Simulation summary

formula & space group & system & method & remark & result \\
\hline
the aqueous cleavage of the B-O bond of B(OH)F-OSi(OH)3 (a cluster model of borosilicate glass) by acid hydrolysis with H3O⁺ & - & 3 further explicit waters, etchant at 1 mol/L, associative path & ωB97M-V/SMD//B3LYP-D4 & this method missed its lab check; probably too high, as the hydronium must stay beside the bond & reactant-complex free energy at 25 °C, referenced to the free reactants 27.7 kJ mol⁻¹; activation free energy from the separated reactants to the first transition state (B–O bond formation) at 25 °C 46.5 kJ mol⁻¹; relative free energy ΔG of the adduct IM1 at 25 °C (separated reactants taken as zero) 31.3 kJ mol⁻¹; TS2 free energy vs. free reactants (2 H transfers, 25 °C) 51.1 kJ mol⁻¹; ΔG(IM2) relative to isolated reactants (adduct, T = 25 °C) 48.3 kJ mol⁻¹; free energy of the third transition state (B-O bond breaking) with respect to the isolated reactants at 25 °C 58.6 kJ mol⁻¹ \\
CH₂CNH* on Si-terminated TaSi₂(10-12) & - & - & rev-vdW-DF2 & - & shortest C–Ta bond length between adsorbate and surface 2.48 angstrom; shortest C–Si bond length between adsorbate and surface 1.91 angstrom; shortest N–Si bond length between adsorbate and surface 1.87 angstrom; shortest N–Ta bond length between adsorbate and surface 2.33 angstrom; r(C–H) within the adsorbate 1.09 angstrom; intra-adsorbate C–C bond length 1.39 angstrom \\
a-SiBCN (8 at.% H, Si₂₈B₂₄N₅₄C₈H₁₀ supercell) & - & one Kr atom, passing through a ring of 4 Si, 3 B and 7 N at one cell's bottleneck, centered 1.6 Å from the nearest atom of the glass before gas insertion, closest approach Kr to B 2.17 Å & transition-state theory on r2SCAN+rVV10 & not checked against measurements; the glass is a bond-switching model; may hold only below about 10^5 Pa; uncertain by an order of magnitude or more; a real film may be far more permeable & common logarithm of that cell's permeation coefficient in mol/(m s Pa) for a dilute gas at 25 °C -112.2 \\
the gas-phase reaction [InCl2(OAc)]2 → 2 InCl2(OAc) & - & - & ωB97M(2)//PBE0-D3(BJ) & not checked against measurements & Δ_dissH(298 K) 103.3 kJ mol⁻¹ \\
4H-SiC & - & complex formed by a fluorine dopant on a carbon site and a gallium dopant on a silicon site, 4H polytype, charge +2, C1 symmetry, atom: the defect's F, with 2 Si as neighbours & DFT (r2SCAN) & - & angle between two F–Si bonds at the central fluorine atom 120 degrees \\
P42/mnm phase of SnO₂ containing 1.7×10²¹ titanium atoms per cm³ in place of 6.25% of its tin atoms & - & periodic neutral impurities, r2SCAN lattice of the undoped host, spin-orbit coupling neglected & HSE06 on r2SCAN geometries & not checked against measurements & CB velocity ratio (doped/undoped, corrected for zone folding, at the EF expected for 1 e⁻ per dopant) 0.90; unfolded CB spectral weight at EF assuming 1 e⁻ per dopant 69 %; projection of the conduction band onto Ti atoms at the Fermi energy for one electron per dopant atom 17 %; pre-doping CB weight on the replaced atom at EF for 1 e⁻ per dopant 3.3 % \\
a 5-atom Au cluster on bare Ge(100), with buckled dimers (p(2×2)) & - & - & r2SCAN+rVV10 & this method missed its lab check; reactions weren't searched for, so a lower one may exist & ΔE (surface-bond-breaking vs lowest-energy intact configuration) -0.58 eV \\
bare TiSi₂ (C54) (001) & - & reaction [C2H3O2]* + Ru(tmm)(CO)3 → [C2H3O2]Ru(tmm)(CO)2* + CO (Ru(tmm)(CO)3 = tricarbonyl(trimethylenemethane)ruthenium) at a full inhibitor layer of acetic acid (bound by AcOH → C2H3O2* + H*; 3.2 per nm²), 1.57 nm² periodic slab, gas held at 10 Pa & transition-state theory on rev-vdW-DF2//r2SCAN+rVV10 & not checked against measurements; the slab has a lower form; with estimated vibrations & log10 of net reaction events per site per second at 150 °C, disregarding competing reactions -17.3; log10 of net reaction events per site per second at 250 °C, disregarding competing reactions -14.4; log10 of net reaction events per site per second at 350 °C, disregarding competing reactions -12.4 \\
the gas-phase reaction CBr2 → CBr + Br & - & - & PBE0-D3(BJ) & - & bond dissociation enthalpy at 298 K 265.5 kJ mol⁻¹; ΔrS(298 K, 1 bar) 120 J/(mol K) \\
gaseous NH2Cl & - & name: chloroamine & ωB97M-V//ωB97X-D3(BJ) & - & ionisation energy (vertical) 10.35 eV \\
(010) facet of YF₃ & - & reaction Y* + 3 F* + 2 C2H6(g) → Y vacancy + YF(C2H5)2(g) + 2 HF(g) at a top Y atom (originally bonded to 8 F), 1.66 nm² supercell & ωB97M-V//r2SCAN+rVV10 & r2SCAN+rVV10 missed its lab check on which materials etch & overall reaction energy per atom removed 12.09 eV \\
dissociative (e,2e) reaction of gas-phase RhF₂Cl leading to neutral RhFCl and the F⁺ ion & - & - & B2GP-PLYP-D3(BJ)//ωB97X-D3(BJ) & not checked against measurements & thermodynamic threshold (T = 0 K) 20.25 eV \\
β-Si₃N₄ & - & interstitial hydrogen atom, charge 0, spin 1/2, about C3h symmetry, nucleus: Si with 4 N at 1.73 to 1.74 Å, 3.96 Å from the atom with the most spin, mean of 6 alike & DD-PBE0 on HSE06 geometries & this charge is never the stable one; the isotropic part lacks core polarization & ²⁹Si a_iso 0.44 MHz; b(²⁹Si) (A∥ = a + 2b) -0.21 MHz \\
O-transfer step from adsorbed MoO₂I₂ to the Mo(111) surface, MoO₂I₂* → MoOI₂* + O* & - & - & harmonic transition-state theory on optB88-vdW//rev-vdW-DF2 & the same calculation in rev-vdW-DF2 missed its lab check on barriers; a bond is so stretched that an adsorbate may be little more than its pieces; it probably has a faster way to split & decadic logarithm of the forward rate coefficient in s⁻¹ at 200 °C 6.3; decadic logarithm of the forward rate coefficient in s⁻¹ at 300 °C 7.5; decadic logarithm of the forward rate coefficient in s⁻¹ at 400 °C 8.3 \\
gas-phase dissociative electron attachment e⁻ + SnMe(NH2)3 → SnMe(NH2)2 + NH2⁻ & - & - & r2SCAN-D4//ωB97X-D3(BJ) & not checked against measurements & thermodynamic threshold (T = 0 K) 2.33 eV \\
isolated Li⁰–Si⁰ atom pair & - & sign convention: + for a positive Si end, state: lowest found & scalar-relativistic r2SCAN & - & dipole moment function μ(R) at R = 2 Å -4.96 D \\
reaction RhH(CO)₂* + H* → Rh(CO)₂* + H₂* on the Al/Rh-terminated RhAl(110) surface & - & - & r2SCAN+rVV10//rev-vdW-DF2 & this method puts whole depositions too far uphill & ΔrE for separately adsorbed species -0.02 eV \\
InGaZnO4 & P2/m & N on O's site next to Si on Ga's site, Ga and Zn ordered in rows, charge +1, C1 symmetry & RPBE at r2SCAN's lattice & - & average Si–O bond length over 3 bonds to the defect Si 1.693 angstrom; N-Si bond distance at the defect site 1.758 angstrom \\
trigonal YAl₂Si₂ & P-3m1 & relaxed using the r2SCAN functional & LAK & - & ρ₀λ product along a (constant mean free path approximation) 12.5 ×10⁻¹⁶ Ω m²; ρ₀λ product along c (constant mean free path approximation) 110 ×10⁻¹⁶ Ω m²; ρ0λ from the directionally averaged conductivity in the constant-mean-free-path approximation 17.8 ×10⁻¹⁶ Ω m² \\
fluorinated rutile SnO₂(110) surface (4.7 terminal and 4.7 bridging F per nm²) after adsorption of 6.2 HF per nm² & - & 1.29 nm² supercell & r2SCAN+rVV10 & a rebuilt layer, which a real surface needn't reach; from a provisional projection; sensitive to the slab's thickness & ⟨ICOHP⟩ of F–Sn bonds, added F bound to 1 Sn -5.54 eV; average F–Sn ICOBI of added F atoms coordinated to 1 Sn 0.52 \\
gas-phase dissociation YCl3(OMe2) → YCl2(OMe2) + Cl & - & - & PBE0-D3(BJ)//ωB97X-D3(BJ) & not checked against measurements & D_0 5.55 eV \\
individual H atom on a suspended, defect-free single-layer h-BN membrane & - & - & r2SCAN+rVV10 & bonds of the sheet break open; the atom probably desorbs more easily than it passes & zero-point correction to the barrier to pass through the sheet from where it lands 0.22 eV \\
gas-phase dissociation SeH(NHMe) → Se(NHMe) + H & - & - & PBE0-D3(BJ)//ωB97X-D3(BJ) & not checked against measurements & D_0 2.65 eV \\
gas-phase dissociative electron attachment e⁻ + BCl3(OMe2) → BCl2(OMe2) + Cl⁻ & - & - & CCSD(T)//ωB97X-D3(BJ) & not checked against measurements & thermodynamic threshold (T = 0 K) 1.41 eV \\
Ta(CH₃)₃(NH₂)Cl₂* + H* → Ta(CH₃)₂(NH₂)Cl₂* + CH₄* on the N-terminated ε-TaN(10-11) surface & - & - & rev-vdW-DF2 & this method puts whole depositions too far uphill; a bond is so stretched that an adsorbate may be little more than its pieces; a pose with a barely broken bond is lower & ΔrE for separately adsorbed species -1.61 eV \\
product complex of the gas-phase reaction HfCp2Cl2 + SiF(OH)(OSiH3)2 → Hf(OSiF(OSiH3)2)CpCl2 + CpH & - & singlet; second reactant: a molecular model of a silanol beside a fluoride; surface modeled: silica & ωB97X-D3(BJ) & - & relative entropy at 298 K and 1 bar (vs. separated reactants) -181.8 J/(mol K); q_Hirshfeld (first reactant fragment) 0.24 e \\
As dangling bond (backed by three Ga) near the interface of HfO₂ on GaAs(110) & - & 1.3 Å into the GaAs from interface 1, the upper (110) face of GaAs against HfO2, total charge 0, reaction: As• + H2 → As-H + H & hybrid DFT (HSE06) & one path at one site in one model; the released atom ends up bonded, not free; an end point may not be fully relaxed; not checked against measurements & energy of the transition state relative to the neutral passivated site alone and a free H atom -0.60 eV; energy of the final state relative to the neutral passivated site alone and a free H atom -0.70 eV \\
bare W(110) & - & Cl atom (in Cl4Mo; bonded to Mo, and to 3 W of the surface; one of 2 alike) of the adsorbed product of the step MoCl5 → MoCl4* + Cl*, coverage 0.88 per nm² & RPBE ΔSCF on r2SCAN+rVV10 geometries & its lab check passed, but had no case like this; the product may have lower forms & Cl 2p3/2 core-electron binding energy (CEBE) from EF on a scale anchored to one measured line 199.64 eV \\
H/Al(111) with 3.6 H atoms nm⁻² adsorbed on the originally clean surface & - & removal of one surface atom as AlH(g), 0.83 nm² supercell & r2SCAN+rVV10 & not checked against measurements; an upper bound & ΔE_rem (minimum over sites found, any ligands supplied by the surface) 3.39 eV \\
amorphous multicomponent oxide with In, Ga and Zn cations in a mole ratio of 1:3:6 & - & O atom (bonded to 4 Zn; 3.84 Å from the defect) at interstitial H (charge -1; as a hydroxyl; nearest metals Zn at 2.4 Å, Zn at 2.5 Å, Ga at 2.8 Å, Ga at 2.9 Å and Zn at 2.9 Å) & DFT (r2SCAN) & not checked against measurements; a learned potential made the glass; it may ionize in a larger cell; metals trap two of the electrons, and in HSE06 such forms are almost never as stable as charge +1; without the cell's charged background, about 0.2 eV higher per unit of positive charge; with the core hole its sign may differ & O 1s BE shift (initial state only) vs. mean O BE of the defect-free film -0.05 eV; O 1s binding energy shift in the initial-state approximation, relative to the same atom without the defect 0.13 eV \\
pristine TiN(100) & - & reaction [C5H4N]* + MoCl5 → Cl* + [C5H4N]MoCl4* at a full inhibitor layer of pyridine (bound by pyridine → C5H4N* + ½ H2; 4.5 per nm²), less one molecule per cell,, 1.78 nm² periodic slab, gas held at 10 Pa & transition-state theory on rev-vdW-DF2//r2SCAN+rVV10 & not checked against measurements; with estimated vibrations & log10 of the site-normalized forward reaction rate in s⁻¹ at 400 °C, treating the reaction as irreversible 4.0 \\
bismuth interstitial in amorphous SiO₂ & - & charge: 0, configurational average over supercells & r2SCAN+rVV10 on r2SCAN geometries & not checked against measurements; a learned potential made the glass; charge or spin leaves the guest in some cells & barrier to diffuse 10 Å from its lowest-energy site 2.13 eV \\